When FeCoScGe2 (I-4m2, tetragonal) (-2.25% isotropic strain within the (001) plane) is calculated with r2SCAN meta-GGA, the density of electronic states g(E) within roughly 0.2 eV on either side of the Fermi level is 0.623 states/eV per atom, the ΔE vs. the undeformed cell is 12.36 meV per atom and the mean in-plane normal stress in the tension-positive convention is -5.873 GPa.